Calculated properties

| compound | space group | method | result |
|---|---|---|---|
| Cs2SnSe2S | C2/m | r2SCAN+rVV10 shifted to the HSE06 gap | refractive index at long wavelengths 2.04; electronic permittivity 4.16; refractive index at 589 nm 2.14; birefringence at long wavelengths 0.184; birefringence at 589 nm 0.233; Abbe number 13 |
| CeMg4N4 | C2/m | r²SCAN | energy above hull 88 meV/atom; cohesive energy 4.34 eV/atom; density 4.03 g/cm³ |
| monoclinic YCuF5 | C2/c | r²SCAN | electron density of states mass 26 m_e; effective density of conduction states at 300 K 3.3e+21 per cm³; distance to the next conduction band of its spin 3.50 eV; hole mass 9.2 m_e; hole density of states mass 14 m_e; effective density of valence states at 300 K 1.3e+21 per cm³ |
| tetragonal Sc4CBi2 | I4/mmm | r²SCAN | electrons per atom (filled shells, Sc 3d) 1.9; band centre from the Fermi level (filled shells, Sc 3d) -2.51 eV; electrons per atom (filled shells, C 2p) 3.5; band centre from the Fermi level (filled shells, C 2p) -3.24 eV; electrons per atom (filled shells, Bi 6s) 1.7; band centre from the Fermi level (filled shells, Bi 6s) -11.76 eV |
| monoclinic BaSeO3 | P2_1/c | r²SCAN | electrons per atom (filled shells, Ba 5p) 5.9; band centre from the valence band top (filled shells, Ba 5p) -10.43 eV; electrons per atom (filled shells, Se 4p) 2.2; band centre from the valence band top (filled shells, Se 4p) -4.51 eV; electrons per atom (filled shells, O 2p) 5.0; band centre from the valence band top (filled shells, O 2p) -2.19 eV |
| AgCrTiS4 | I212121 | r²SCAN | shear modulus 25.9 GPa; Young's modulus 70.4 GPa; Poisson ratio 0.36; density 4.14 g/cm³; hydrostatic bulk modulus 84.9 GPa; universal anisotropy index 0.38 |
| monoclinic NbV2S6 | C2/m | r2SCAN+rVV10 | resistivity times mean free path along worst axis 196 ×10⁻¹⁶ Ω m²; spin polarisation of current -23 % |
| monoclinic Rb4UBr7 | C2/m | r2SCAN+U | site moments (U) 2.76 μB |